Task: estimate the r²SCAN result for V4Rh5 [I4/mmm].
Answer: ⟨V_Bader⟩(V) 10.9 Å3 and ⟨V_Bader⟩(Rh) 15.8 Å3

Task: estimate the r²SCAN+rVV10 result for SnAgYCl6 [P-31c, #163].
Answer: Ag 4d electron count per atom (filled states) 9.9, Ag 4d-band center vs. VBM (occupied states) -1.92 eV, Y 4d electron count per atom (filled states) 1.6, Sn 5s electron count per atom (filled states) 2.0, Sn 5s-band center vs. VBM (occupied states) -4.82 eV and Sn 5p electron count per atom (filled states) 1.2